Computed values

NbMoSe2Te2 in #156; r2SCAN+rVV10 (remark: doubtful: two programs disagree under rVV10); DOS near E_F (about ±0.2 eV) 0.184 states/eV per atom
BaPb2MgO in #123; HSE06; DOS near E_F (about ±0.2 eV) 0.356 states/eV per atom; G_H 23.46 GPa; isotropic Young's modulus in the Voigt–Reuss–Hill (VRH) scheme 59.93 GPa; C11 82.47 GPa; C12 25.85 GPa; C13 16.43 GPa
Nb2AuC in R-3m, +1.5% biaxial strain in the (10-10) plane; r2SCAN; DOS near E_F (about ±0.2 eV) 0.495 states/eV per atom; mean carrier speed at the Fermi energy 4.832 10⁵ m/s; strain energy 7.031 meV atom⁻¹; average in-plane stress (σ_xx + σ_yy)/2 (tensile > 0) 5.115 GPa
PdTeSe in #31; r2SCAN; DOS near E_F (about ±0.2 eV) 0.490 states/eV per atom; polarization-averaged intraband plasma energy 3.662 eV; direction-averaged ρλ 19.69 10⁻¹⁶ Ω m²; E − E(P3m1) 37.35 meV atom⁻¹
TaPdS2 in #187; OFR2; DOS near E_F (about ±0.2 eV) 0.532 states/eV per atom; mean carrier speed at the Fermi energy 3.465 10⁵ m/s
La2PtGe3 in #44, using the La2PtSi3 cell parameters; HISS; DOS near E_F (about ±0.2 eV) 0.338 states/eV per atom
LaRhGe in P-6m2, on the lattice of LaNiGe; PBEsol; DOS near E_F (about ±0.2 eV) 0.888 states/eV per atom; mean carrier speed at the Fermi energy 3.534 10⁵ m/s; polarization-averaged intraband plasma energy 4.400 eV; ħω_p,ab 4.745 eV; Drude plasma energy ħω_p along the c axis 3.611 eV; direction-averaged ρλ 11.93 10⁻¹⁶ Ω m²
Ga2TeSe in #166; HSE06; DOS near E_F (about ±0.2 eV) 0.392 states/eV per atom; mean carrier speed at the Fermi energy 9.898 10⁵ m/s; G_H 18.18 GPa; isotropic Young's modulus in the Voigt–Reuss–Hill (VRH) scheme 49.41 GPa; C11 89.31 GPa; C12 44.49 GPa
Ga4Se3S2 in #12; LDA; DOS near E_F (about ±0.2 eV) 0.201 states/eV per atom
La2AlSn in Amm2; TPSS; DOS near E_F (about ±0.2 eV) 1.042 states/eV per atom; mean carrier speed at the Fermi energy 2.297 10⁵ m/s
Ti3ZnB4 in Pmmm; HSE06; DOS near E_F (about ±0.2 eV) 0.151 states/eV per atom
HfIr in #51; LDA; DOS near E_F (about ±0.2 eV) 0.616 states/eV per atom; mean carrier speed at the Fermi energy 5.658 10⁵ m/s
Si2CGe in P3m1, +2.4% biaxial strain in the (0001) plane; vdW-DF3-opt1; DOS near E_F (about ±0.2 eV) 0.188 states/eV per atom; mean carrier speed at the Fermi energy 4.102 10⁵ m/s; strain energy 11.45 meV atom⁻¹; average in-plane stress (σ_xx + σ_yy)/2 (tensile > 0) 5.036 GPa
Hf2AlC in #160; r2SCAN+SOC; DOS near E_F (about ±0.2 eV) 0.275 states/eV per atom; mean carrier speed at the Fermi energy 5.710 10⁵ m/s
ZrCr2Mn in #216; BEEF-vdW; DOS near E_F (about ±0.2 eV) 0.800 states/eV per atom; mean carrier speed at the Fermi energy 3.602 10⁵ m/s; G_H 64.47 GPa; isotropic Young's modulus in the Voigt–Reuss–Hill (VRH) scheme 173.6 GPa; C11 352.2 GPa; C12 105.5 GPa
Pb4GeSn3 in #35; r2SCAN+SOC; DOS near E_F (about ±0.2 eV) 0.143 states/eV per atom
TiNb2Mo3 in #35, ε_biax = +2.4% in the (100) plane; vdW-DF2; DOS near E_F (about ±0.2 eV) 1.180 states/eV per atom; strain energy 16.25 meV atom⁻¹; average in-plane stress (σ_xx + σ_yy)/2 (tensile > 0) 6.004 GPa
IrPdMg2 in #225; r2SCAN+rVV10; DOS near E_F (about ±0.2 eV) 0.327 states/eV per atom; mean carrier speed at the Fermi energy 8.124 10⁵ m/s
PbSc2RuO6 in #146; PBEsol; DOS near E_F (about ±0.2 eV) 0.477 states/eV per atom; DOS spin polarization near E_F -98.10 %; G_H 51.71 GPa; isotropic Young's modulus in the Voigt–Reuss–Hill (VRH) scheme 139.5 GPa; C11 242.3 GPa; C12 136.4 GPa
Mo6PtCu in #200; HSE03; DOS near E_F (about ±0.2 eV) 0.613 states/eV per atom
Ta2W2Mo in #107; HSE06; DOS near E_F (about ±0.2 eV) 0.462 states/eV per atom; G_H 100.8 GPa; isotropic Young's modulus in the Voigt–Reuss–Hill (VRH) scheme 268.9 GPa; C11 456.6 GPa; C12 181.6 GPa; C13 175.9 GPa
HfWAu8 in #65; r2SCAN+rVV10; DOS near E_F (about ±0.2 eV) 0.466 states/eV per atom
MgYAg2 in #225; HSE06; DOS near E_F (about ±0.2 eV) 0.593 states/eV per atom; mean carrier speed at the Fermi energy 6.518 10⁵ m/s
NbVN2 in Imm2; OFR2; DOS near E_F (about ±0.2 eV) 0.133 states/eV per atom
RhNi7 in Fm-3m; r2SCAN; DOS near E_F (about ±0.2 eV) 1.196 states/eV per atom; DOS spin polarization near E_F -74.04 %; max. atomic spin moment m_s 0.874 Bohr magnetons
LaScC in #59; HSE12s; DOS near E_F (about ±0.2 eV) 0.639 states/eV per atom
HfTiMoPt in #99; r2SCAN+rVV10; DOS near E_F (about ±0.2 eV) 0.669 states/eV per atom; mean carrier speed at the Fermi energy 3.761 10⁵ m/s
KBaTi2O6 in Pmm2; OFR2; DOS near E_F (about ±0.2 eV) 0.506 states/eV per atom
Cu3Ge (copper germanide) in #221; r2SCAN+D3(BJ); DOS near E_F (about ±0.2 eV) 0.295 states/eV per atom; mean carrier speed at the Fermi energy 10.31 10⁵ m/s
IrRhAl2 in #225; r2SCAN; DOS near E_F (about ±0.2 eV) 0.305 states/eV per atom; mean carrier speed at the Fermi energy 4.646 10⁵ m/s; polarization-averaged intraband plasma energy 4.736 eV; direction-averaged ρλ 17.75 10⁻¹⁶ Ω m²
TaWS3Te in #156, uniaxial [1-100] strain of +1%; TASK; DOS near E_F (about ±0.2 eV) 0.398 states/eV per atom
beta-zirconium monosilicide, uniaxial [010] strain of -1.2%; r2SCAN; DOS near E_F (about ±0.2 eV) 0.269 states/eV per atom; strain energy 2.552 meV atom⁻¹; tension-positive uniaxial stress -3.905 GPa